First-principles data

TiSi$_{2}$ [Fddd], vacancy-mediated germanium diffusion, occupying the Si lattice site, associated with a missing Si atom, lattice constants in the order c > b > a / r2SCAN (remark: not checked against measurements) / solute–vacancy binding energy (positive = attractive) 0.15 eV
ZrC [Fm-3m], Cu migration by the vacancy mechanism, on Zr's site, paired with a vacancy of Zr / optB86b-vdW on r2SCAN geometries (remark: not checked against measurements) / solute–vacancy binding energy (positive = attractive) 3.36 eV
Mo2N [I41/amd], W migration by the vacancy mechanism, on Mo's site, paired with a vacancy of Mo / r2SCAN (remark: not checked against measurements; the host's order may not be its lowest; the perfect host can distort, which makes this less sure; may not be converged with the cell's size) / solute–vacancy binding energy (positive = attractive) -0.29 eV
AlNi [Pm$\bar{3}$m], vacancy-mediated iron diffusion, replacing aluminum, with an aluminum-site vacancy as its partner / PBEsol on r2SCAN geometries (remark: not checked against measurements) / solute–vacancy binding energy (positive = attractive) 0.01 eV
HfN [Fm$\bar{3}$m], vacancy-mediated tungsten diffusion, replacing hafnium, with a hafnium-site vacancy as its partner / r2SCAN (remark: not checked against measurements) / solute–vacancy binding energy (positive = attractive) 0.17 eV
MoSi$_{2}$ [I4/mmm], vacancy-mediated nickel diffusion, replacing molybdenum, with a molybdenum-site vacancy as its partner / PBEsol on r2SCAN geometries (remark: not checked against measurements; may not be converged with the cell's size) / solute–vacancy binding energy (positive = attractive) 0.23 eV
TiAlN2 [I41/amd], Ru migration by the vacancy mechanism, an ordered alloy, on N's site, paired with a vacancy of N / r2SCAN (remark: not checked against measurements) / solute–vacancy binding energy (positive = attractive) 1.30 eV
NiSi [Pnma], Y migration by the vacancy mechanism, on Ni's site, paired with a vacancy of Ni, axes b < a < c / optB86b-vdW on r2SCAN geometries (remark: not checked against measurements; the host rearranges differently round the pair and the lone vacancy) / solute–vacancy binding energy (positive = attractive) 1.68 eV